Measurements on V (Im-3m) find a = 3.024 Å (bcc). HSE06+D3 gives V in Im-3m a unit-cell parameter a of 2.923 angstrom.
Experiment gives MnB (Pnma) a saturation moment per atom of 0.96 μB. r2SCAN+rVV10 predicts that FeB-type MnB has a magnetization M of 1.04 Bohr magnetons per atom.
PBE predicts that LiMgVO4 in Cmcm (remark: of the electrons alone, at long wavelengths) has a refractive index n of 1.89 and a birefringence Δn of 0.0237.
When ZrC (Fm-3m) is measured, the C44 is 159 GPa (rock salt, single crystal). RPBE predicts that rocksalt ZrC in Fm3̄m has a single-crystal elastic constant C33 of 438 GPa, a single-crystal elastic constant C44 of 150 GPa and a single-crystal elastic constant C66 of 150 GPa.